Simulation summary

| formula | system | functional | remark | result |
|---|---|---|---|---|
| bare Pd(111) | N atom (in C2H6N; bonded to 2 C, and to 2 Pd of the surface) of the adsorbed product of the step Ti(NMe2)4 → Ti(NMe2)3* + NMe2*, coverage 0.95 per nm² | r2SCAN ΔSCF on r2SCAN+rVV10 geometries | its lab check passed, but had no case like this; the product may have lower forms | core-level N 1s binding energy (from the Fermi level, calibrated to one measured line) 397.85 eV |
| β-Si3N4 (0001) with surface densities of 6.0 nm⁻² for NH2 and 6.0 nm⁻² for NH | N atom (in a molecule with no bond to the surface; bonded to 2 C and Hf; accepting an H bond from N; one of 4 alike) of intact adsorbed Hf(NEtMe)4, adsorbed at a surface density of 0.67 × 10¹⁴ per cm² | r2SCAN ΔSCF on r2SCAN+rVV10 geometries | its lab check passed, but had no case like this | core-level N 1s binding energy (from the vacuum level of the adsorbate-free surface, calibrated to one measured line) 402.10 eV; core-level N 1s binding-energy shift (relative to the substrate's own line) 1.68 eV; initial-state part of the N 1s shift (relative to the substrate's own line) 1.42 eV; final-state (screening) part of the N 1s shift (relative to the substrate's own line) 0.26 eV |
| α-cristobalite SiO2(101) with 4.9 Q³ silanols/nm² | N atom (in C8H19HfN2O2; bonded to 2 C and Hf; one of 2 alike) of the adsorbed product of the step O-Hf(NEtMe)3* + AcOH → O-Hf(NEtMe)2(OAc)* + HNEtMe (earlier: Hf(NEtMe)4 binds at O-H and loses NEtMe as HNEtMe), adsorbed at a surface density of 0.61 × 10¹⁴ per cm² | HSE06 ΔSCF on r2SCAN+rVV10 geometries | its lab check passed, but had no case like this; the product may have lower forms | core-level N 1s binding energy (from the vacuum level of the adsorbate-free surface, calibrated to one measured line) 402.74 eV |
| clean (111) surface of copper | N atom (bonded to 2 C and Sn, and to Cu of the surface; one of 2 alike) of intact adsorbed Sn(NMe2)4, adsorbed at a surface density of 0.67 × 10¹⁴ per cm² | PBEsol ΔSCF on r2SCAN+rVV10 geometries | its lab check passed, but had no case like this; partly dissociated, with a bond stretched by over 18%; at best metastable, as a reacted form is lower | core-level N 1s binding energy (from the Fermi level, calibrated to one measured line) 397.40 eV |
| bare hexagonal La2O3(0001) | N atom (bonded to 2 O and La of the surface) of reacted NF3 (split into NO (with O from the slab, on La and O) and 3 × F (on La)), coverage 0.83 per nm² | HSE06 ΔSCF on r2SCAN+rVV10 geometries | its lab check passed, but had no case like this; other products may be lower; a little less sure, as it converged slowly | core-level N 1s binding energy (from the vacuum level of the adsorbate-free surface, calibrated to one measured line) 407.96 eV |
| bare diamond(100) with an (2×1) reconstruction of symmetric dimers | N atom (in C8H23HfN4; bonded to 2 C and Hf; N-C 1.45 to 1.46 Å, N-Hf 2.07 Å; one of 2 alike) of reacted Hf(NMe2)4 (split into C8H23HfN4 (on C) and H (on C)), adsorbed at a surface density of 0.99 × 10¹⁴ per cm² | HSE06 ΔSCF on r2SCAN+rVV10 geometries | its lab check passed, but had no case like this; other products may be lower | core-level N 1s binding energy (from the vacuum level of the adsorbate-free surface, calibrated to one measured line) 402.69 eV |
| ruthenium (0001) bearing a complete H adlayer in the fcc positions | N atom (in C8H22N2Si; bonded to H, C and Si) of reacted SiH2(NHtBu)2 (turned into C8H23N2Si (with H from the slab, on Ru)), adsorbed at a surface density of 0.63 × 10¹⁴ per cm² | r2SCAN ΔSCF on r2SCAN+rVV10 geometries | its lab check passed, but had no case like this; other products may be lower | core-level N 1s binding energy (from the Fermi level, calibrated to one measured line) 398.51 eV |
| TiN(100) (clean surface) | surface N atom (bonded to 5 Ti, and to Si of the adsorbate; 0.2 Å above the adsorbate-free surface's top heavy atom) beside the adsorbed product of the step Si2H6 → SiH3* + SiH3*, adsorbed at a surface density of 0.86 × 10¹⁴ per cm² | RPBE ΔSCF on r2SCAN+rVV10 geometries | its lab check passed, but had no case like this; the product may have lower forms | core-level N 1s binding energy (from the Fermi level, calibrated to one measured line) 397.72 eV; core-level N 1s binding-energy shift (relative to the substrate's own line) 0.50 eV |
| In0.5Ga0.5As(110) (clean surface) | N atom (bonded to 2 C and Si) of intact adsorbed SiMe2(NMe2)2, adsorbed at a surface density of 0.69 × 10¹⁴ per cm² | HSE06 ΔSCF on r2SCAN+rVV10 geometries | its lab check passed, but had no case like this; the alloy is an ordered stand-in | core-level N 1s binding energy (from the vacuum level of the adsorbate-free surface, calibrated to one measured line) 403.68 eV |
| amorphous HfO2 with a surface fluorine density of 6.7 nm⁻² | N atom (bonded to N) of intact adsorbed N2O, adsorbed at a surface density of 0.84 × 10¹⁴ per cm² | HSE06 ΔSCF on r2SCAN+rVV10 geometries | its lab check passed, but had no case like this; one small patch, and a learned potential made the glass; the surface is metastable, as it has a lower form; less sure, as electrons probably drifted into a level that the hole pulls down | core-level N 1s binding energy (from the vacuum level of the adsorbate-free surface, calibrated to one measured line) 408.52 eV |
| AlN(10-10) (clean surface) | N atom (bonded to 2 C and Hf, and to Al of the surface; one of 3 alike) of intact adsorbed Hf(NMe2)4, adsorbed at a surface density of 0.59 × 10¹⁴ per cm² | PBEsol ΔSCF on r2SCAN+rVV10 geometries | its lab check passed, but had no case like this; partly dissociated, with a bond stretched by over 18% | core-level N 1s binding energy (from the vacuum level of the adsorbate-free surface, calibrated to one measured line) 403.71 eV; core-level N 1s binding-energy shift (relative to the substrate's own line) 2.36 eV |
| clean (111) surface of aluminum | N atom (in NH; bonded to H, and to 3 Al of the surface) of the adsorbed product of the step NH2* → NH* + H* (earlier: NH2 is adsorbed alone), adsorbed at a surface density of 0.91 × 10¹⁴ per cm² | PBEsol ΔSCF on r2SCAN+rVV10 geometries | its lab check passed, but had no case like this; the product may have lower forms | core-level N 1s binding energy (from the Fermi level, calibrated to one measured line) 397.65 eV |
| clean (111) surface of rhodium | N atom (in NH2; bonded to 2 H, and to 2 Rh of the surface) of the adsorbed product of the step NH3 → NH2* + H* (NH3 dissociates at a bond to H), adsorbed at a surface density of 1.01 × 10¹⁴ per cm² | RPBE ΔSCF on r2SCAN+rVV10 geometries | the product may have lower forms | core-level N 1s binding energy (from the Fermi level, calibrated to one measured line) 398.12 eV |
| bare GaN(10-10) | surface N atom (bonded to 3 Ga, and to Si of the adsorbate; 0.1 Å above the adsorbate-free surface's top heavy atom) beside reacted SiHMe3 (split into C2H7Si (on N) and CH3 (on Ga)), coverage 1.01 per nm² | PBEsol ΔSCF on r2SCAN+rVV10 geometries | its lab check passed, but had no case like this; other products may be lower | core-level N 1s binding energy (from the vacuum level of the adsorbate-free surface, calibrated to one measured line) 402.58 eV; core-level N 1s binding-energy shift (relative to the substrate's own line) 0.50 eV |
| bare monoclinic ZrO2(-111) | N atom (bonded to 2 C and Ta; one of 3 alike) of intact adsorbed Ta(NMe2)5, coverage 0.75 per nm² | PBEsol ΔSCF on r2SCAN+rVV10 geometries | its lab check passed, but had no case like this; partly dissociated, with a bond stretched by over 18% | core-level N 1s binding energy (from the vacuum level of the adsorbate-free surface, calibrated to one measured line) 403.28 eV |
| clean (100) surface of silicon with p(2×2) ordering of buckled dimers | N atom (in C4H10N; bonded to 2 C, and to Si of the surface) of reacted SiH2(NEt2)2 (split into C4H12NSi (on Si) and C4H10N (on Si)), adsorbed at a surface density of 0.42 × 10¹⁴ per cm² | PBEsol ΔSCF on r2SCAN+rVV10 geometries | its lab check passed, but had no case like this; other products may be lower | core-level N 1s binding energy (from the vacuum level of the adsorbate-free surface, calibrated to one measured line) 402.97 eV |
| MIM structure with a monoclinic HfO2(010) dielectric, TiN(001) electrodes and 7.5 × 10¹⁴ cm⁻² of excess O | N atom (bonded to 6 Ti at 2.08 to 2.25 Å; 2.8 Å from the defect's centre; 4.4 Å into the electrode from the electrode's other outer plane) at an N vacancy (4.4 Å into the electrode from the electrode's outer plane) in a stack | LAK ΔSCF on r2SCAN geometries | atoms' shifts narrowly missed their lab check; one small model of the interface | core-level N 1s binding energy (from the Fermi level, calibrated to one measured line) 396.93 eV; core-level N 1s binding-energy shift (relative to the mean line inside the electrode without the defect) -0.07 eV |
| distorted, bare (100) slab of cubic TaN | surface N atom (bonded to 4 Ta, and to Zr of the adsorbate; 0.2 Å above the adsorbate-free surface's top heavy atom) beside intact adsorbed Zr(NEtMe)4, adsorbed at a surface density of 0.65 × 10¹⁴ per cm² | r2SCAN ΔSCF on r2SCAN+rVV10 geometries | its lab check passed, but had no case like this; the thin slab distorts; the surface is metastable, as it has a lower form; the slab is probably too thin, so it may be 0.4 eV off | core-level N 1s binding energy (from the Fermi level, calibrated to one measured line) 397.73 eV; core-level N 1s binding-energy shift (relative to the substrate's own line) -0.69 eV; initial-state part of the N 1s shift (relative to the substrate's own line) -0.75 eV; final-state (screening) part of the N 1s shift (relative to the substrate's own line) 0.06 eV |
| clean anatase TiO2(101) surface | N atom (bonded to 3 H, and to Ti of the surface) of intact adsorbed NH3, adsorbed at a surface density of 0.86 × 10¹⁴ per cm² | r2SCAN ΔSCF on r2SCAN+rVV10 geometries | - | core-level N 1s binding energy (from the vacuum level of the adsorbate-free surface, calibrated to one measured line) 405.88 eV |
| a-HfO2/a-In3GaZn2O8 stack | added N atom (bonded to 1 H at 1.01 Å, 1 Ga at 1.87 Å, 1 Zn at 1.91 Å and 1 Hf at 2.17 Å; 0.6 Å into the amorphous In3GaZn2O8 from the interface) at N on O's site with added H (charge 0; 0.9 Å into the amorphous In3GaZn2O8 from the interface) in a stack | HSE06 ΔSCF | atoms' shifts narrowly missed their lab check; one small model of the interface | core-level N 1s binding energy (from the valence band maximum of amorphous In3GaZn2O8, calibrated to one measured line) 394.62 eV |
| Ge(100)-(2×1), with one OH and one H on each dimer, and every OH on the same side of the row | N atom (in C6H18N3Zr; bonded to 2 C and Zr; one of 3 alike) of the adsorbed product of the step O-H* + Zr(NMe2)4 → O-Zr(NMe2)3* + HNMe2, coverage 0.78 per nm² | r2SCAN ΔSCF on r2SCAN+rVV10 geometries | its lab check passed, but had no case like this; the product may have lower forms | core-level N 1s binding energy (from the vacuum level of the adsorbate-free surface, calibrated to one measured line) 402.56 eV |
| SiO2/4H-SiC (polar faces) | added N atom (bonded to 3 C at 1.57 to 1.58 Å; 1.1 Å into the 4H-SiC from the interface at the Si face (0001) of 4H-SiC) at a Si dangling bond (backed by three C) with N in place of the Si (charge 0; 1.1 Å into the 4H-SiC from the interface at the Si face (0001) of 4H-SiC) in a stack | PBEsol ΔSCF on HSE06 geometries | atoms' shifts narrowly missed their lab check; one small model of the interface | core-level N 1s binding energy (from the valence band maximum of 4H-SiC, calibrated to one measured line) 398.28 eV |
| orthorhombic Hf0.5Zr0.5O2 thin film between (111)-oriented TiN electrodes, with 5.6 additional oxygen atoms per square nanometer | N atom (bonded to 1 Si at 1.86 Å and 5 Ti at 2.10 to 2.45 Å; bonded to the added Si; 0.9 Å into the electrode from the electrode's outer plane that the polarization points towards) at Si on Ti's site (in the electrode's outer plane that the polarization points towards) in a stack | PBEsol ΔSCF on r2SCAN geometries | atoms' shifts narrowly missed their lab check; one small model of the interface; the oxide has a head-to-head domain wall | core-level N 1s binding energy (from the Fermi level, calibrated to one measured line) 397.73 eV; core-level N 1s binding-energy shift (relative to the mean line inside the electrode without the defect) 0.49 eV; initial-state part of the N 1s shift (relative to the mean line inside the electrode without the defect) 0.26 eV; final-state (screening) part of the N 1s shift (relative to the mean line inside the electrode without the defect) 0.23 eV |
| clean (110) surface of tantalum | N atom (bonded to 2 C and Si, and to Ta of the surface) of intact adsorbed SiMe3(NMe2), adsorbed at a surface density of 0.81 × 10¹⁴ per cm² | r2SCAN ΔSCF on r2SCAN+rVV10 geometries | its lab check passed, but had no case like this | core-level N 1s binding energy (from the Fermi level, calibrated to one measured line) 399.72 eV |